Computed values

potassium gold selenide KAuSe2 in P4/mbm
functional: r²SCAN+rVV10
K 3p electron count per atom (filled states): 6.0
centre of gravity of the occupied K 3p states with respect to the top of the valence band: -13.48 eV
Au 5d electron count per atom (filled states): 9.2
centre of gravity of the occupied Au 5d states with respect to the top of the valence band: -4.38 eV
Se 4p electron count per atom (filled states): 4.7
centre of gravity of the occupied Se 4p states with respect to the top of the valence band: -2.17 eV

KLiTiI6 in P312
functional: r²SCAN+rVV10
electric field gradient (EFG) V_zz at potassium nuclei: -0.44 ×10²¹ V/m²
quadrupole asymmetry parameter for potassium: 0.00
K NQCC (absolute value): 0.642 MHz
highest ν_NQR(K): 0.321 MHz
electric field gradient (EFG) V_zz at lithium nuclei: 0.00 ×10²¹ V/m²
electric field gradient (EFG) V_zz at titanium nuclei: -0.23 ×10²¹ V/m²

barium calcium carbonate in P2_1/m
functional: r²SCAN
ratio of bulk modulus to shear modulus: 2.13
longitudinal elastic wave velocity (v_l): 5.28 km s⁻¹
transverse speed of sound: 2.84 km s⁻¹
Debye sound velocity v_D: 3.17 km s⁻¹
Θ_D: 398 K
minimum lattice contribution to the thermal conductivity: 1.1 W m-1 K-1

MnCr2MoO8 in Cmmm
functional: r²SCAN+U
stiffness matrix element C11: 507 GPa
stiffness matrix element C12: 23.1 GPa
stiffness matrix element C13: 156 GPa
stiffness matrix element C22: 439 GPa
stiffness matrix element C23: 165 GPa
stiffness matrix element C33: 474 GPa

TaSe2 in C2/m
functional: r²SCAN+rVV10
calculated band gap: 0.00 eV
measured: TaSe2 (2H, P63/mmc): band gap = 0 eV (a metal, no gap)

Y-Rh-Pt compound Y3Rh2Pt in P4/mmm
functional: r²SCAN
4d-projected local density of states at the Fermi level per eV per yttrium atom: 0.40
4d-projected local density of states at the Fermi level per eV per rhodium atom: 0.48
5d-projected local density of states at the Fermi level per eV per platinum atom: 0.22

Pd8Al2Sn in Immm
functional: r²SCAN
volume-specific absorption cross-section σ_abs/V of a small sphere in H₂O (400–700 nm): 19 μm²/μm³
volume-specific absorption cross-section σ_abs/V of a small sphere in H₂O (700–1350 nm): 4.5 μm²/μm³

cesium thallium indium iodide CsTl2In3I6 in C2/m
functional: r²SCAN+rVV10
NN In–I separation: 3.16 Å
NN Tl–I separation: 3.29 Å
NN Cs–I separation: 3.71 Å